First-principles data

| crystal | symmetry | system | functional | remark | result |
|---|---|---|---|---|---|
| BaBr6Cs4 | R-3c, no. 167 | +1.2% uniaxial deformation along [11-20] | DFT-PBE | - | E_strain 0.190 meV per atom; σ (uniaxial, tension positive) 0.107 GPa |
| In4Ga2PAs5 | C2 | +1.5% biaxial strain in the (001) plane | DFT-PBE | - | E_strain 2.981 meV per atom; average in-plane stress (tensile positive) 1.151 GPa |
| CuAu-ordered GaInSb2 | - | (110) in-plane biaxial strain of -3% | PBE+D3 | - | E_strain 13.00 meV per atom; average in-plane stress (tensile positive) -2.214 GPa |
| CoCuFePd | Pmmm, no. 47 | (001) in-plane biaxial strain of +1.5% | PET-OMat-S (machine-learned potential) | - | E_strain 4.244 meV per atom; average in-plane stress (tensile positive) 3.528 GPa |
| AlInN2 | R-3m, no. 166 | +1.5% uniaxial deformation along [0001] | DFT-PBE | - | E_strain 3.125 meV per atom; σ (uniaxial, tension positive) 6.161 GPa |
| Al8AsP3Sb4 | R3m | +3% uniaxial strain along [11-20] | DFT-PBEsol | - | E_strain 6.019 meV per atom; σ (uniaxial, tension positive) 2.558 GPa |
| CoPt2NiSi4 | Pm | -1% uniaxial strain along [001] | MACE-MPA-0 (machine-learned potential) | - | E_strain 0.642 meV per atom; σ (uniaxial, tension positive) -1.509 GPa |
| AuPd | R-3m, no. 166 | (10-10) in-plane biaxial strain of +2.25% | EAM (force field) | - | E_strain 8.106 meV per atom; average in-plane stress (tensile positive) 3.534 GPa |
| Al3Ga2InN6 | P3m1, no. 156 | -3% uniaxial deformation along [0001] | PET-MAD-S 1.6+D3(BJ) (machine-learned potential) | - | E_strain 10.13 meV per atom; σ (uniaxial, tension positive) -9.237 GPa |
| Al3Ga4InSb8 | R3m, no. 160 | ε_biax = +2.4% in the (10-10) plane, all other strains zero | DFT-PBEsol | - | E_strain 11.84 meV per atom; average in-plane stress (tensile positive) 2.597 GPa |
| copper(I) oxide | Pn-3m, no. 224 | +3% uniaxial deformation along [111] | rigid-ion Morse (force field) | - | E_strain 1.881 meV per atom; σ (uniaxial, tension positive) 1.538 GPa |
| As3In4P | P-43m, no. 215 | (001) in-plane biaxial strain of +1.6% | GFN1-xTB (tight binding) | - | E_strain 2.048 meV per atom; average in-plane stress (tensile positive) 0.778 GPa |
| CuNiZn2 | Pmmm, no. 47 | (010) in-plane biaxial strain of -2.4% | PET-OMat-S (machine-learned potential) | - | E_strain 3.074 meV per atom; average in-plane stress (tensile positive) -1.999 GPa |
| IGZO | R3m, no. 160 | applied [0001]–[1-100] shear of +3.38% | PET-OMat-S (machine-learned potential) | - | E_strain 2.606 meV per atom; shear component of the stress tensor 2.021 GPa |
| nickel indium sulfide thiospinel | - | -0.75% uniaxial deformation along [111] | SevenNet-0 (machine-learned potential) | - | E_strain 0.302 meV per atom; σ (uniaxial, tension positive) -0.614 GPa |
| AsGaIn3P3 | R3m, no. 160 | (0001) in-plane biaxial strain of -2% | DFT-PBEsol | - | E_strain 8.898 meV per atom; average in-plane stress (tensile positive) -2.906 GPa |
| MoSi4Ti | F222, no. 22 | -2% uniaxial deformation along [100] | MACE-MPA-0 (machine-learned potential) | - | E_strain 5.669 meV per atom; σ (uniaxial, tension positive) -6.760 GPa |
| As2In4PSb | Pmm2, no. 25 | (001) in-plane biaxial strain of -1.2% | GFN1-xTB (tight binding) | - | E_strain 1.200 meV per atom; average in-plane stress (tensile positive) -0.564 GPa |
| wurtzite aluminum nitride | P63mc, no. 186 | (11-20) in-plane biaxial strain of -1.5% | SevenNet-l3i5+D3(BJ) (machine-learned potential) | - | E_strain 5.447 meV per atom; average in-plane stress (tensile positive) -5.571 GPa |
| As2GaIn3P2 | Cm, no. 8 | (001) in-plane biaxial strain of +1.5% | PET-OMAD-S (machine-learned potential) | - | E_strain 3.604 meV per atom; average in-plane stress (tensile positive) 1.485 GPa |
| Ba2O6TiZr | Pmm2, no. 25 | (001) in-plane biaxial strain of -2% | rigid-ion Morse (force field) | doubtful | E_strain 12.92 meV per atom; average in-plane stress (tensile positive) -7.812 GPa |
| SnSi4C5 | P3m1 | -3.6% biaxial strain in the (0001) plane, other dimensions held | DFT-PBEsol | - | E_strain 51.67 meV per atom; average in-plane stress (tensile positive) -21.50 GPa |
| C5WZr4 | R-3m, no. 166 | -3% uniaxial deformation along [0001] | MACE-MPA-0 (machine-learned potential) | - | E_strain 16.27 meV per atom; σ (uniaxial, tension positive) -13.53 GPa |
| CoPW | Pnma, no. 62 | applied [010]–[001] shear of +2.4% | PET-MAD-S 1.6 (machine-learned potential) | - | E_strain 2.031 meV per atom; shear component of the stress tensor 2.283 GPa |
| HfTe4W | - | atomically thin sheet, +1.5% in-plane biaxial strain | MACE-MPA-0 (machine-learned potential) | - | E_strain 3.479 meV per atom; average in-plane stress (tensile positive) 0.939 N/m |
| VTaC2 | R-3m | +0.5% biaxial strain in the (0001) plane | PET-MAD-S 1.6 (machine-learned potential) | - | E_strain 0.633 meV per atom; average in-plane stress (tensile positive) 2.075 GPa |
| O8Ti3Zr | C222, no. 21 | -1% uniaxial deformation along [001] | rigid-ion Morse (force field) | - | E_strain 0.805 meV per atom; σ (uniaxial, tension positive) -2.187 GPa |
| NaBaZrBiO6 | F-43m | -0.5% biaxial strain in the (001) plane | DFT-PBEsol | - | E_strain 0.902 meV per atom; average in-plane stress (tensile positive) -1.735 GPa |
| Ge7Pb | P3m1, no. 156 | -1% uniaxial deformation along [0001] | SevenNet-0 (machine-learned potential) | - | E_strain 0.260 meV per atom; σ (uniaxial, tension positive) -0.333 GPa |
| aluminum oxide | R3m, no. 160 | +0.75% uniaxial deformation along [11-20] | rigid-ion Morse (force field) | - | E_strain 0.266 meV per atom; σ (uniaxial, tension positive) 1.300 GPa |
| BaO6SnSrTi | Pmmm, no. 47 | +0.5% uniaxial deformation along [001] | rigid-ion Morse (force field) | - | E_strain 0.250 meV per atom; σ (uniaxial, tension positive) 1.223 GPa |
| Ag4O4V | I-4, no. 82 | (100) in-plane biaxial strain of +1% | DFT-PBEsol | - | E_strain 0.677 meV per atom; average in-plane stress (tensile positive) 0.913 GPa |